Simulation summary

We ran PBEsol on rescaled r2SCAN geometries on interstitial He in TiN in Fm-3m (under 1 bar of He, if no compound forms) (remark: not checked against measurements) and found that its log₁₀ solubility of He (He/host atomic ratio) at 100 °C is -75.1, its log₁₀ solubility of He (He/host atomic ratio) at 400 °C is -44.6 and its log₁₀ solubility of He (He/host atomic ratio) at 800 °C is -30.5.